Simulation summary

AlMe3 adsorbed on amorphous SiO2 with 4.1 Si-CH3 per nm², adsorbed as the whole molecule, 0.69 per square nanometre | rev-vdW-DF2//r²SCAN+rVV10 (remark: not checked against measurements; one small patch, and a learned potential made the glass; counts from the monomer, though the vapour can be largely dimers; at best metastable, as a reacted form is lower in r2SCAN+rVV10) | adsorbate binding energy Eb (more negative = stronger binding) -0.70 eV